## 4H-CSi, O–As defect pair (O$_{i}$–As$_{Si}$), 4H polytype, charge 0, spin 1/2, on the quasi-cubic site of Si, about C1 symmetry, nucleus: Si with 4 C at 1.88 to 1.89 Å, 2.73 Å from the atom with the most spin
HSE06 hybrid DFT results
remark: this charge is never the stable one; probably depends on the cell's size; rough, as it's sensitive to the k-mesh; the isotropic part lacks core polarization
²⁹Si HFC A$_{xx}$ (principal value of smallest magnitude): -24.3 MHz
intermediate-magnitude principal value of the ²⁹Si hyperfine tensor: -24.5 MHz
²⁹Si A-tensor eigenvalue of greatest magnitude: -29.9 MHz

## beta-N$_{4}$Si$_{3}$, Ti at an interstitial site (Ti$_{i}$), charge +1, spin 3/2, about S6 symmetry, nucleus: Si with 4 N at 1.73 to 1.74 Å, 5.75 Å from the atom with the most spin, mean of 6 alike
HSE06 hybrid DFT results
remark: the isotropic part lacks core polarization
²⁹Si HFC A$_{xx}$ (principal value of smallest magnitude): -0.23 MHz
intermediate-magnitude principal value of the ²⁹Si hyperfine tensor: -0.26 MHz
²⁹Si A-tensor eigenvalue of greatest magnitude: -0.54 MHz

## diamond cubic Si, Tl at a substitutional site (Tl$_{Si}$), charge 0, spin 1/2, about C3v symmetry, nucleus: Si with 4 Si at 2.33 to 2.36 Å, 2.33 Å from the atom with the most spin, mean of 3 alike
HSE06 hybrid DFT results
remark: probably depends on the cell's size; the isotropic part lacks core polarization
²⁹Si HFC A$_{xx}$ (principal value of smallest magnitude): -0.61 MHz
intermediate-magnitude principal value of the ²⁹Si hyperfine tensor: 6.93 MHz
²⁹Si A-tensor eigenvalue of greatest magnitude: 7.81 MHz

## α-quartz O$_{2}$Si (space group P3$_{2}$21), F at an interstitial site (F$_{i}$), charge 0, spin 1/2, about C1 symmetry, nucleus: Si with 4 O at 1.60 to 1.68 Å, 1.68 Å from the atom with the most spin
HSE06 hybrid DFT results
remark: the isotropic part lacks core polarization
²⁹Si HFC A$_{xx}$ (principal value of smallest magnitude): 29.1 MHz
intermediate-magnitude principal value of the ²⁹Si hyperfine tensor: 30.6 MHz
²⁹Si A-tensor eigenvalue of greatest magnitude: 31.4 MHz